Simulation summary

r2SCAN+rVV10 gives a surface O atom (bonded to Si, and to Sn of the adsorbate; 0.4 Å below the adsorbate-free surface's top heavy atom) beside the adsorbed product of the step O-Sn(NMe2)3* + H → O-Sn(NMe2)2(NMeCH2)* + H2 (earlier: Sn(NMe2)4 binds at O-H and loses NMe2 as HNMe2) on SiO2(101) (α-cristobalite, single SiOH: 4.9 nm⁻²) (at a coverage of 0.61/nm²) (remark: the product may have lower forms) a bond length O-Si of 1.60 Å and a bond length O-Sn (to the adsorbate) of 1.95 Å.